DFT results

When indium-site boron in rhombohedral GaInO4Zn (R3m, no. 160) (ordered supercell, q = +3, 1 unpaired electron, off-site B) is calculated with r2SCAN, the displacement of B from the lattice site is 0.78 Å.